HSE03 run on BC2Sc2W2 (P1, no. 1), ε_biax = +1.6% in the (001) plane, all other strains zero finished: density of states within about 0.4 eV of the Fermi level = 0.363 states/eV per atom
DFT (PBEsol) run on ordered Hf0.5Ti0.5Au4Zn3 (Cmmm, no. 65) finished: density of states within about 0.4 eV of the Fermi level = 0.446 states/eV per atom
DFT (PBEsol) run on Hf2IrO8Ti (C2/m, no. 12), (001) plane strained biaxially by -4.5% finished: density of states within about 0.4 eV of the Fermi level = 0.411 states/eV per atom, spin polarisation near the Fermi level = -28.54 %, largest spin moment on one atom = 0.552 μB, energy relative to the unstrained cell = 39.75 meV/atom, mean in-plane stress, positive in tension = -11.82 GPa
DFT (r2SCAN) run on ordered NiCoSi0.75Ge0.25 (Pm, no. 6) finished: density of states within about 0.4 eV of the Fermi level = 0.769 states/eV per atom